DFT results

HSE06 predicts that a vacant In site neighboring a Sn substitutional on In in InGaZnO$_4$ (P2/m) (ordered cation arrangement, most stable geometry at each charge q) (remark: not checked against measurements) has a change in formation energy at a hydrostatic volume change of -1.5% (charge -2, Fermi level at the valence band top) of -27 meV, a change in formation energy at a hydrostatic volume change of +1.5% (charge -2, Fermi level at the valence band top) of 17 meV, a change in formation energy at -2% biaxial strain in the (001) plane (charge -2, Fermi level at the valence band top) of -125 meV, a change in formation energy at +2% biaxial strain in the (001) plane (charge -2, Fermi level at the valence band top) of -6 meV, a change in formation energy at -1% strain under uniaxial stress along [100] (charge -2, Fermi level at the valence band top) of -18 meV and a change in formation energy at +1% strain under uniaxial stress along [100] (charge -2, Fermi level at the valence band top) of 7 meV.
PBEsol predicts that a Si substitutional on Al in B2 NiAl (remark: not checked against measurements) has a change in formation energy at a hydrostatic volume change of -1.5% of -33 meV, a change in formation energy at a hydrostatic volume change of +1.5% of 32 meV, a change in formation energy at -2% biaxial strain in the (001) plane of -35 meV, a change in formation energy at +2% biaxial strain in the (001) plane of 24 meV, a change in formation energy at -1% strain under uniaxial stress along [100] of -6 meV and a change in formation energy at +1% strain under uniaxial stress along [100] of 4 meV.
HSE06 gives Os on Mg's site in MgO (Fm-3m) (in its lowest form at each charge) (remark: the supercell may bias an open shell's anisotropy; not checked against measurements) a change in formation energy at a hydrostatic volume change of -1.5% (charge +1, Fermi level at the valence band top) of 39 meV, a change in formation energy at a hydrostatic volume change of +1.5% (charge +1, Fermi level at the valence band top) of -35 meV, a change in formation energy at -2% biaxial strain in the (001) plane in the most favourable orientation (charge +1, Fermi level at the valence band top) of 111 meV, a change in formation energy at +2% biaxial strain in the (001) plane in the most favourable orientation (charge +1, Fermi level at the valence band top) of -34 meV, a change in formation energy at -1% strain under uniaxial stress along [110] in the most favourable orientation (charge +1, Fermi level at the valence band top) of 42 meV and a change in formation energy at +1% strain under uniaxial stress along [110] in the most favourable orientation (charge +1, Fermi level at the valence band top) of 25 meV.
HSE06 predicts that H at an interstitial site neighboring a P substitutional on Si in zircon-type HfSiO$_4$ (lowest formation energy configuration for each q) (remark: the pair may not be bound; not checked against measurements) has a change in formation energy at a hydrostatic volume change of -1.5% (charge +2, Fermi level at the valence band top) of 28 meV, a change in formation energy at a hydrostatic volume change of +1.5% (charge +2, Fermi level at the valence band top) of -28 meV, a change in formation energy at -2% biaxial strain in the (001) plane (charge +2, Fermi level at the valence band top) of 102 meV, a change in formation energy at +2% biaxial strain in the (001) plane (charge +2, Fermi level at the valence band top) of -111 meV, a change in formation energy at -1% strain under uniaxial stress along [100] in the most favourable orientation (charge +2, Fermi level at the valence band top) of -5 meV and a change in formation energy at +1% strain under uniaxial stress along [100] in the most favourable orientation (charge +2, Fermi level at the valence band top) of -61 meV.
PBEsol gives an Ag substitutional on Ti in rock-salt TiN (Fm$\bar{3}$m) (remark: not checked against measurements) a change in formation energy at a hydrostatic volume change of -1.5% of 169 meV, a change in formation energy at a hydrostatic volume change of +1.5% of -165 meV, a change in formation energy at -2% biaxial strain in the (001) plane of 350 meV, a change in formation energy at +2% biaxial strain in the (001) plane of -362 meV, a change in formation energy at -1% strain under uniaxial stress along [100] of 72 meV and a change in formation energy at +1% strain under uniaxial stress along [100] of -76 meV.
HSE06 predicts that O at an interstitial site neighboring a P substitutional on C in 4H-SiC (lowest formation energy configuration for each q) (remark: not checked against measurements) has a change in formation energy at a hydrostatic volume change of -1.5% (charge -1, Fermi level at the valence band top) of 481 meV, a change in formation energy at a hydrostatic volume change of +1.5% (charge -1, Fermi level at the valence band top) of -468 meV, a change in formation energy at -2% biaxial strain in the (001) plane (charge -1, Fermi level at the valence band top) of 1044 meV, a change in formation energy at +2% biaxial strain in the (001) plane (charge -1, Fermi level at the valence band top) of -1195 meV, a change in formation energy at -1% strain under uniaxial stress along [100] in the most favourable orientation (charge -1, Fermi level at the valence band top) of 143 meV and a change in formation energy at +1% strain under uniaxial stress along [100] in the most favourable orientation (charge -1, Fermi level at the valence band top) of -261 meV.
HSE06 gives a substitutional Zn atom neighboring a substitutional Ga atom in c-Si (lowest formation energy configuration for each q) a change in formation energy at a hydrostatic volume change of -1.5% (charge 0) of 80 meV, a change in formation energy at a hydrostatic volume change of +1.5% (charge 0) of -85 meV, a change in formation energy at -2% biaxial strain in the (001) plane in the most favourable orientation (charge 0) of -8 meV, a change in formation energy at +2% biaxial strain in the (001) plane in the most favourable orientation (charge 0) of -233 meV, a change in formation energy at -1% strain under uniaxial stress along [110] in the most favourable orientation (charge 0) of -25 meV and a change in formation energy at +1% strain under uniaxial stress along [110] in the most favourable orientation (charge 0) of -105 meV.
PBEsol gives Sb on Cu's site in theta-CuAl2 (I4/mcm) (remark: not checked against measurements) a change in formation energy at a hydrostatic volume change of -1.5% of 217 meV, a change in formation energy at a hydrostatic volume change of +1.5% of -210 meV, a change in formation energy at -2% biaxial strain in the (001) plane of 294 meV, a change in formation energy at +2% biaxial strain in the (001) plane of -181 meV, a change in formation energy at -1% strain under uniaxial stress along [100] of 42 meV and a change in formation energy at +1% strain under uniaxial stress along [100] of -26 meV.
HSE06 gives a P-on-In antisite in cubic InP (F$\bar{4}$3m) (lowest formation energy configuration for each q) a change in formation energy at a hydrostatic volume change of -1.5% (charge +1, Fermi level at the valence band top) of -68 meV, a change in formation energy at a hydrostatic volume change of +1.5% (charge +1, Fermi level at the valence band top) of 62 meV, a change in formation energy at -2% biaxial strain in the (001) plane in the most favourable orientation (charge +1, Fermi level at the valence band top) of -30 meV, a change in formation energy at +2% biaxial strain in the (001) plane in the most favourable orientation (charge +1, Fermi level at the valence band top) of 187 meV, a change in formation energy at -1% strain under uniaxial stress along [110] in the most favourable orientation (charge +1, Fermi level at the valence band top) of 3 meV and a change in formation energy at +1% strain under uniaxial stress along [110] in the most favourable orientation (charge +1, Fermi level at the valence band top) of 20 meV.
HSE06 gives a C substitutional on N in wurtzite AlN (lowest formation energy configuration for each q) (remark: not checked against measurements) a change in formation energy at a hydrostatic volume change of -1.5% (charge +1, Fermi level at the valence band top) of 94 meV, a change in formation energy at a hydrostatic volume change of +1.5% (charge +1, Fermi level at the valence band top) of -92 meV, a change in formation energy at +2% biaxial strain in the (001) plane (charge +1, Fermi level at the valence band top) of -80 meV, a change in formation energy at -1% strain under uniaxial stress along [100] in the most favourable orientation (charge +1, Fermi level at the valence band top) of -36 meV and a change in formation energy at +1% strain under uniaxial stress along [100] in the most favourable orientation (charge +1, Fermi level at the valence band top) of -47 meV.
HSE06 gives a vacancy of Al next to interstitial H in alpha-Al2O3 (R-3c) (in its lowest form at each charge) (remark: not checked against measurements) a change in formation energy at a hydrostatic volume change of -1.5% (charge -2, Fermi level at the valence band top) of 100 meV, a change in formation energy at a hydrostatic volume change of +1.5% (charge -2, Fermi level at the valence band top) of -113 meV, a change in formation energy at -2% biaxial strain in the (001) plane (charge -2, Fermi level at the valence band top) of -42 meV, a change in formation energy at +2% biaxial strain in the (001) plane (charge -2, Fermi level at the valence band top) of -524 meV, a change in formation energy at -1% strain under uniaxial stress along [100] in the most favourable orientation (charge -2, Fermi level at the valence band top) of -31 meV and a change in formation energy at +1% strain under uniaxial stress along [100] in the most favourable orientation (charge -2, Fermi level at the valence band top) of -108 meV.
PBEsol gives Ga on Co's site in fluorite-type CoSi2 (Fm-3m) (remark: not checked against measurements) a change in formation energy at a hydrostatic volume change of -1.5% of 176 meV, a change in formation energy at a hydrostatic volume change of +1.5% of -175 meV, a change in formation energy at -2% biaxial strain in the (001) plane of 192 meV, a change in formation energy at +2% biaxial strain in the (001) plane of -188 meV, a change in formation energy at -1% strain under uniaxial stress along [100] of 28 meV and a change in formation energy at +1% strain under uniaxial stress along [100] of -28 meV.
HSE06 predicts that a substitutional Si atom neighboring a substitutional N atom in C (Fd$\bar{3}$m) (lowest formation energy configuration for each q) has a change in formation energy at a hydrostatic volume change of -1.5% (charge +1, Fermi level at the valence band top) of 367 meV, a change in formation energy at a hydrostatic volume change of +1.5% (charge +1, Fermi level at the valence band top) of -358 meV, a change in formation energy at -2% biaxial strain in the (001) plane in the most favourable orientation (charge +1, Fermi level at the valence band top) of 1001 meV, a change in formation energy at +2% biaxial strain in the (001) plane in the most favourable orientation (charge +1, Fermi level at the valence band top) of -590 meV, a change in formation energy at -1% strain under uniaxial stress along [110] in the most favourable orientation (charge +1, Fermi level at the valence band top) of 252 meV and a change in formation energy at +1% strain under uniaxial stress along [110] in the most favourable orientation (charge +1, Fermi level at the valence band top) of -158 meV.
HSE06 predicts that a Bi substitutional on La in hexagonal La$_2$O$_3$ (P$\bar{3}$m1) (lowest formation energy configuration for each q) (remark: not checked against measurements) has a change in formation energy at a hydrostatic volume change of -1.5% (charge +2, Fermi level at the valence band top) of 52 meV, a change in formation energy at a hydrostatic volume change of +1.5% (charge +2, Fermi level at the valence band top) of -61 meV, a change in formation energy at -2% biaxial strain in the (001) plane (charge +2, Fermi level at the valence band top) of -136 meV, a change in formation energy at +2% biaxial strain in the (001) plane (charge +2, Fermi level at the valence band top) of 262 meV, a change in formation energy at -1% strain under uniaxial stress along [100] in the most favourable orientation (charge +2, Fermi level at the valence band top) of 45 meV and a change in formation energy at +1% strain under uniaxial stress along [100] in the most favourable orientation (charge +2, Fermi level at the valence band top) of 37 meV.
HSE06 gives a Cr substitutional on Hf in HfZrO$_4$ (Pc) (ordered alloy, lowest-energy configuration for each charge state) (remark: the supercell may bias an open shell's anisotropy; not checked against measurements) a change in formation energy at a hydrostatic volume change of -1.5% (charge -2, Fermi level at the valence band top) of 64 meV, a change in formation energy at a hydrostatic volume change of +1.5% (charge -2, Fermi level at the valence band top) of -62 meV, a change in formation energy at -2% biaxial strain in the (001) plane (charge -2, Fermi level at the valence band top) of -37 meV, a change in formation energy at +2% biaxial strain in the (001) plane (charge -2, Fermi level at the valence band top) of -31 meV, a change in formation energy at -1% strain under uniaxial stress along [100] (charge -2, Fermi level at the valence band top) of -30 meV and a change in formation energy at +1% strain under uniaxial stress along [100] (charge -2, Fermi level at the valence band top) of 23 meV.
HSE06 predicts that a vanadium substitutional on B in zinc-blende BN (lowest formation energy configuration for each q) (remark: not checked against measurements) has a change in formation energy at a hydrostatic volume change of -1.5% (charge +1, Fermi level at the valence band top) of 389 meV, a change in formation energy at a hydrostatic volume change of +1.5% (charge +1, Fermi level at the valence band top) of -378 meV, a change in formation energy at -2% biaxial strain in the (001) plane in the most favourable orientation (charge +1, Fermi level at the valence band top) of 809 meV, a change in formation energy at +2% biaxial strain in the (001) plane in the most favourable orientation (charge +1, Fermi level at the valence band top) of -668 meV, a change in formation energy at -1% strain under uniaxial stress along [110] in the most favourable orientation (charge +1, Fermi level at the valence band top) of 227 meV and a change in formation energy at +1% strain under uniaxial stress along [110] in the most favourable orientation (charge +1, Fermi level at the valence band top) of -169 meV.